Q: What does HSE06 hybrid DFT give for a vacancy on an O site in an W(110)/a-Al2O3/W(110) stack enriched by 6.2 O atoms per square nanometre (1.4 Å from the electrode's outer plane at interface 2, at a site bonded to 1 Al + 3 W, 8.8×10¹³ per cm²) (remark: one site in one model; not checked against measurements)?
A: The defect formation energy, E_F set by the metal electrode, μ from the total energy of the O2 molecule is 4.00 eV, the scavenging energy for moving this site's O to an interstitial site inside the electrode (negative = favourable) is 4.76 eV and the interface segregation energy of O from this site, nearer interface (negative if favourable) is 0.11 eV.

Q: What does HSE06 hybrid DFT give for an O vacancy in a sandwich of amorphous HfO2 between TaN(001) electrodes (3.7 Å from the electrode's outer plane at interface 2, in the amorphous HfO2, at a site bonded to 3 Hf, 8.0×10¹³ per cm²) (remark: one site in one model; not checked against measurements)?
A: The defect formation energy, E_F set by the metal electrode, μ from the total energy of the O2 molecule is 6.02 eV, the scavenging energy for moving this site's O to an interstitial site inside the electrode (negative = favourable) is 5.49 eV, the oxygen scavenging energy of this site, with the O filling an existing N vacancy of the electrode (negative = favorable) is 4.48 eV and the interface segregation energy of O from this site, nearer interface (negative if favourable) is 1.88 eV.

Task: estimate the HSE06 hybrid DFT result for substitutional C at the O site in an amorphous SiO2 stack between TiN(001) electrodes with 1.7 extra O/nm² (2.7 Å from the electrode's outer plane at interface 1, at a site bonded to 2 Si + 1 Ti, 8.6×10¹³ per cm²) (remark: one site in one model; the defect moves or rebonds away from this site; includes another atom's leaving its site; not checked against measurements).
Answer: E^f(E_F = E_F,electrode) with atomic chemical potentials μ from graphite and molecular O2 6.17 eV

Task: estimate the LAK result for Ti on Hf's site in a stack of amorphous HfO2 and amorphous SiO2 between TiN(001) electrodes with 1.7 more O per nm² (2.1 Å from the electrode's outer plane at interface 1 (with the amorphous HfO2), at a site bonded to 1 N + 6 O, 8.6×10¹³ per cm²) (remark: one site in one model; includes a wider rearrangement of the stack; not checked against measurements).
Answer: formation energy at the electrode's Fermi level (against hcp Ti and hcp Hf) 0.26 eV

Task: estimate the LAK result for an O vacancy in a stack of amorphous Al2O3 between Ru(0001) electrodes (7.5 Å from the electrode's outer plane at interface 2, in the amorphous Al2O3, at a site bonded to 3 Al, 10.5×10¹³ per cm²) (remark: one site in one model; includes a wider rearrangement of the stack; far spins add noise; not checked against measurements).
Answer: defect formation energy, E_F set by the metal electrode, μ from the total energy of the O2 molecule 4.67 eV, scavenging energy for moving this site's O to an interstitial site inside the electrode (negative = favourable) 5.69 eV and interface segregation energy of O from this site, nearer interface (negative if favourable) 1.54 eV

Q: What does LAK give for interstitial O in a stack of monoclinic HfO2(010) between TiN(001) electrodes with 3.7 more O per nm² (10.4 Å from the electrode's outer plane at interface 1, in the monoclinic HfO2, 9.4×10¹³ per cm²) (remark: one site in one model; the defect moves or rebonds away from this site; a lone defect's would differ; only one void was searched; not checked against measurements)?
A: The defect formation energy, E_F set by the metal electrode, μ from the total energy of the O2 molecule is -0.84 eV.

Task: estimate the r2SCAN meta-GGA result for interstitial H in a stack of monoclinic HfO2(010) sandwiched between Mo(110) electrodes (10.2 Å from the electrode's outer plane at interface 1, in the monoclinic HfO2, 9.4×10¹³ per cm²) (remark: one site in one model; only one void was searched; not checked against measurements).
Answer: defect formation energy, E_F set by the metal electrode, μ from the total energy of the H2 molecule 1.23 eV

Task: estimate the LAK result for La on Hf's site in a stack of monoclinic HfO2(001) between Ti3AlC(001) electrodes (5.3 Å from the electrode's outer plane at interface 1, in the monoclinic HfO2, at a site bonded to 7 O, 7.5×10¹³ per cm²) (remark: one site in one model; far spins add noise; not checked against measurements).
Answer: formation energy at the electrode Fermi level, referenced to dhcp La and hcp Hf 0.43 eV

Q: What does DFT (PBEsol) give for H_i in an m-ZrO2(010) stack with TiN(001) electrodes on both sides (3.6 Å inside the electrode from interface 2, 9.2×10¹³ per cm²) (remark: one site in one model; its own relaxation would lower it; not checked against measurements)?
A: The defect formation energy, E_F set by the metal electrode, μ from the total energy of the H2 molecule is 1.89 eV.

Task: estimate the HSE06 hybrid DFT result for a vacancy on an O site in an W(110)/a-HfO2/W(110) stack enriched by 6.2 O atoms per square nanometre (1.5 Å from the electrode's outer plane at interface 1, at a site bonded to 1 Hf + 2 W, 8.8×10¹³ per cm²) (remark: one site in one model; not checked against measurements).
Answer: defect formation energy, E_F set by the metal electrode, μ from the total energy of the O2 molecule 4.03 eV, scavenging energy for moving this site's O to an interstitial site inside the electrode (negative = favourable) 4.61 eV and interface segregation energy of O from this site, nearer interface (negative if favourable) 0.28 eV

Q: What does LAK give for the N_O substitution in the Mo(110)/amorphous Al2O3/Mo(110) sandwich containing 6.2 extra O per nm² (5.2 Å from the electrode's outer plane at interface 1, in the amorphous Al2O3, at a site bonded to 3 Al, 8.9×10¹³ per cm²) (remark: one site in one model; not checked against measurements)?
A: The E_f(E_F,electrode) relative to molecular N2 and molecular O2 is 4.06 eV.

Q: What does LAK give for vacant O site in a stack of non-crystalline HfO2 between Ru(0001) contacts (2.3 Å from the electrode's outer plane at interface 2, at a site bonded to 3 Hf + 1 Ru, 10.5×10¹³ per cm²) (remark: one site in one model; the defect moves or rebonds away from this site; includes another atom's leaving its site; far spins add noise; not checked against measurements)?
A: The defect formation energy, E_F set by the metal electrode, μ from the total energy of the O2 molecule is 3.85 eV, the scavenging energy for moving this site's O to an interstitial site inside the electrode (negative = favourable) is 4.95 eV and the interface segregation energy of O from this site, nearer interface (negative if favourable) is 0.69 eV.

Q: What does r2SCAN meta-GGA give for V_O defect in a stack of a-Al2O3 sandwiched between TaN(001) electrodes, with added O at an areal density of 4.8 nm⁻² (3.7 Å from the electrode's outer plane at interface 2, in the amorphous Al2O3, at a site bonded to 3 Al, 8.0×10¹³ per cm²) (remark: one site in one model; includes a wider rearrangement of the stack; not checked against measurements)?
A: The defect formation energy, E_F set by the metal electrode, μ from the total energy of the O2 molecule is 6.01 eV, the scavenging energy for moving this site's O to an interstitial site inside the electrode (negative = favourable) is 5.02 eV and the interface segregation energy of O from this site, nearer interface (negative if favourable) is 2.77 eV.

Q: What does LAK give for the oxygen vacancy in an orthorhombic Hf0.5Zr0.5O2 capacitor with TiN(111) electrodes and 5.6 additional oxygen atoms per nm² (7.1 Å from the electrode's outer plane at interface 1, in the orthorhombic Hf0.5Zr0.5O2, at a site bonded to 2 Hf + 1 Zr, 6.3×10¹³ per cm²) (remark: one site in one model; not checked against measurements)?
A: The defect formation energy, E_F set by the metal electrode, μ from the total energy of the O2 molecule is 6.18 eV, the scavenging energy for moving this site's O to an interstitial site inside the electrode (negative = favourable) is 7.65 eV, the oxygen scavenging energy of this site, with the O filling an existing N vacancy of the electrode (negative = favorable) is 1.34 eV and the interface segregation energy of O from this site, nearer interface (negative if favourable) is 1.64 eV.

Task: estimate the r2SCAN meta-GGA result for Al in place of Mo in the Mo(110)/SiO2 (amorphous)/Mo(110) heterostructure with a surplus of 1.8 O per nm² (in the electrode's outer plane at interface 1, at a site bonded to 6 Mo + 2 O, 8.9×10¹³ per cm²) (remark: one site in one model; includes a wider rearrangement of the stack; not checked against measurements).
Answer: formation energy at the electrode's Fermi level (against fcc Al and bcc Mo) -1.11 eV

Q: What does r2SCAN meta-GGA give for C on O's site in a stack of monoclinic HfO2(001) between TaC(001) electrodes (1.3 Å from the electrode's outer plane at interface 1, at a site bonded to 2 Hf + 1 Ta, 7.5×10¹³ per cm²) (remark: one site in one model; the defect moves or rebonds away from this site; not checked against measurements)?
A: The E^f(E_F = E_F,electrode) with atomic chemical potentials μ from graphite and molecular O2 is 5.66 eV.

Q: What does LAK give for substitutional Ti at the Al site in an amorphous Al2O3 stack between TiN(001) electrodes with 5.2 extra O/nm² (2.2 Å from the electrode's outer plane at interface 1, at a site bonded to 1 N + 5 O, 8.6×10¹³ per cm²) (remark: one site in one model; not checked against measurements)?
A: The formation energy at the electrode's Fermi level (against hcp Ti and fcc Al) is -0.75 eV.

Q: What does HSE06 hybrid DFT give for N_O point defect in a-SiO2 sandwiched by Pt(111) contacts (1.3 Å from the electrode's outer plane at interface 1, at a site bonded to 2 Pt + 1 Si, 9.9×10¹³ per cm²) (remark: one site in one model; its own relaxation would lower it; run without spin; not checked against measurements)?
A: The E_f(E_F,electrode) relative to molecular N2 and molecular O2 is 1.81 eV.

Q: What does r2SCAN meta-GGA give for an O vacancy in a stack of amorphous Ta2O5 between TiN(001) electrodes (7.4 Å from the electrode's outer plane at interface 1, in the amorphous Ta2O5, at a site bonded to 2 Ta, 8.6×10¹³ per cm²) (remark: one site in one model; not checked against measurements)?
A: The defect formation energy, E_F set by the metal electrode, μ from the total energy of the O2 molecule is 6.13 eV, the energy change for transferring the O from this site into the electrode in place of an inner N, which shifts towards or into the interface (negative when favourable) is 6.62 eV, the oxygen scavenging energy of this site, with the O filling an existing N vacancy of the electrode (negative = favorable) is 1.41 eV and the interface segregation energy of O from this site, nearer interface (negative if favourable) is 2.74 eV.

Task: estimate the HSE06 hybrid DFT result for C_O point defect in a-HfO2 sandwiched by Pt(111) contacts (1.2 Å from the electrode's outer plane at interface 1, at a site bonded to 2 Hf + 1 Pt, 9.9×10¹³ per cm²) (remark: one site in one model; the defect moves or rebonds away from this site; includes another atom's leaving its site; includes a wider rearrangement of the stack; run without spin; not checked against measurements).
Answer: E^f(E_F = E_F,electrode) with atomic chemical potentials μ from graphite and molecular O2 2.42 eV

Q: What does LAK give for W on Hf's site in a stack of orthorhombic Hf0.5Zr0.5O2 between W(001) electrodes (1.7 Å from the electrode's outer plane at interface 1, at a site bonded to 6 O, 7.5×10¹³ per cm²) (remark: one site in one model; the defect moves or rebonds away from this site; includes another atom's leaving its site; far spins add noise; not checked against measurements)?
A: The formation energy at the electrode's Fermi level (against bcc W and hcp Hf) is 2.56 eV.

Task: estimate the LAK result for interstitial Cl in a stack of amorphous SiO2 between Ru(0001) electrodes with 1.1 more O per nm² (1.9 Å from the electrode's outer plane at interface 1, 10.5×10¹³ per cm²) (remark: one site in one model; not checked against measurements).
Answer: defect formation energy, E_F set by the metal electrode, μ from the total energy of the Cl2 molecule -2.61 eV

Task: estimate the HSE06 hybrid DFT result for vacant O site in a stack of non-crystalline Al2O3 between Pt(111) contacts (2.3 Å from the electrode's outer plane at interface 1, at a site bonded to 2 Al + 1 Pt, 9.9×10¹³ per cm²) (remark: one site in one model; only metastable here; run without spin; not checked against measurements).
Answer: defect formation energy, E_F set by the metal electrode, μ from the total energy of the O2 molecule 3.29 eV, scavenging energy for moving this site's O to an interstitial site inside the electrode (negative = favourable) 4.14 eV and interface segregation energy of O from this site, nearer interface (negative if favourable) 2.48 eV